At the PBEsol level, S_O in YAsO (Cm, #8) (1/10 substitution) shows a density of states within about 0.4 eV of the Fermi level of 0.162 states/eV per atom.

According to PBEsol, Hf_Ti (site 2 of 2) in Pt12CrTi3 (P4/mmm, #123) (1/6 substitution) has a density of states within about 0.4 eV of the Fermi level of 0.619 states/eV per atom, a spin polarisation near the Fermi level of 37.79 %, a net spin moment of the cell of 6.549 μB and a largest spin moment on one atom of 3.129 μB.